First-principles data

Q: What does r²SCAN give for a Mn2Fe3Al4(13-2) slab [C2/m]?
A: The surface energy is 1.76 J/m².

Task: estimate the r²SCAN result for the neutral nickel vacancy in ZrNiSn half-Heusler (Ni-rich).
Answer: defect formation energy 2.07 eV